Computed values

Task: estimate the r2SCAN+rVV10//rev-vdW-DF2 result for RuCl2(CO) adsorbed on the Ru(0001) surface precovered with 5.9 × 10^14 N atoms/cm² (periodic surface cell of 1.02 square nanometres) (remark: the same calculation in rev-vdW-DF2 missed its lab check on clean surfaces; the layer rearranges into a higher form than its reference, and a lower one may exist).
Answer: reaction energy of formation from solid ruthenium and the gases CH$_{4}$, H$_{2}$O, HCl and H$_{2}$ 0.41 eV